DFT results

Formula  Space group  Case  Theory  Remark  Result
SrPbCu$_2$O$_2$Se$_2$  P3m1  in the unit cell of SrPbCu$_2$O$_2$S$_2$  r2SCAN+rVV10  -  average distance from each atom to its closest neighbor 2.112 Å; ⟨d$_{NN}$⟩ (Se site, 3-fold coordination) 2.325 Å
magnesium nickel antimonide MgNiSb  F-43m  in the unit cell of InNiSb  r2SCAN+rVV10  -  calculated band-gap energy 0.0 eV
Cs2NaAlBr3F3  Fmm2  -  GGA-PBEsol  doubtful: the cell and its end members may not have kept one structure  enthalpy of mixing ΔH$_{mix}$ from the Fm-3m end members Cs$_2$NaAlF$_6$ and Cs$_2$NaAlBr$_6$ 36.90 meV atom⁻¹
YHBr$_2$  P6$_3$/mmc  -  r2SCAN+D3(BJ)  -  lowest optical phonon frequency at Γ (imaginary shown as negative) 18.44 1/cm
W$_3$Ge$_5$As  C2  in the unit cell of Ta$_3$Ge$_5$As  r²SCAN  without LO-TO splitting  maximum zone-center phonon frequency (no LO-TO splitting) 245 1/cm
barium copper sulfide Ba$_2$Cu$_3$S$_5$  Cmmm  -  r²SCAN  -  calculated band-gap energy 0.0 eV
AgAlSiS$_4$  I-4  -  r²SCAN  -  average electron effective mass 0.36 m0
HgMgZnS2Se  Pm  -  GGA-PBEsol  -  calculated band-gap energy 0.3 eV
intermetallic Ta$_5$W  P4/mmm  -  GGA-PBEsol  -  atomic volume 17 Å³ per atom
intermetallic Sr$_5$CaAg$_4$Zn$_2$  C2/m  -  BEEF-vdW  -  density of states N(E) averaged over approximately E$_F$ ± 0.4 eV 0.759 states/eV per atom
intermetallic RhCuAl$_2$  P4/mmm  -  HSE  -  lowest optical phonon frequency at Γ (imaginary shown as negative) 104.4 1/cm
lanthanum lutetium sulfide LaLuS$_2$  R3m  -  PET-OMat-S (machine-learned potential)  -  elastic modulus C$_{44}$ 64.58 GPa; Poisson's ratio (Hill) 0.250; longitudinal sound speed in the polycrystalline material 4.649 km s⁻¹; v$_t$ (polycrystal) 2.683 km s⁻¹; Debye temperature from elastic constants 313.3 K